Computed values

SiMe3(OMe) adsorbed on dried amorphous SiO2, with strained, exposed Si and 1.4 free OH per nm², molecular adsorption, coverage 0.69 nm⁻² by r²SCAN+rVV10 (remark: this method missed its lab check; one small patch, and a learned potential made the glass; the surface is metastable, as it has a lower form) → adsorption energy (negative if bound) -1.53 eV
amorphous InGaZnO4 of low density (5.24 g/cm³), O atom (neighbours Ga at 1.92 Å (which has 4 O), In at 2.16 Å (4 O), In at 2.37 Å (6 O), Zn at 2.37 Å (4 O); 2.19 Å from the defect) at an O vacancy (charge +2; the missing O was bonded to 1 In and 2 Ga; nearest metals Ga at 1.9 Å, Ga at 2.0 Å, In at 2.6 Å, In at 3.0 Å and Zn at 3.5 Å) by HSE06 ΔSCF on r²SCAN geometries (remark: not checked against measurements; a learned potential made the glass; without the cell's charged background, about 0.2 eV higher per unit of positive charge) → core-level O 1s binding-energy shift (relative to its element's mean in the defect-free film) 0.61 eV